{"formula": "rhombohedral Zr₃N₄", "sg": "R3̄m, rhombohedral", "xc": "PET-OMat-S (machine-learned potential)", "E_form [eV/atom]": -1.58}
{"formula": "orthorhombic Ba₃SnS₄", "sg": "Pmm2, orthorhombic", "xc": "DFT-PBEsol", "E_form [eV/atom]": -1.71}
{"formula": "monoclinic Pb₂MgZnTe₄", "sg": "Pm, monoclinic", "xc": "hybrid DFT (HSE06)", "E_form [eV/atom]": -0.54}
{"formula": "CdZn4SeTe4", "sg": "Cm", "xc": "DFT-PBEsol", "remark": "doubtful: it relaxed to a cell whose proportions differ from the given one's by over 8%", "E_form [eV/atom]": -0.41}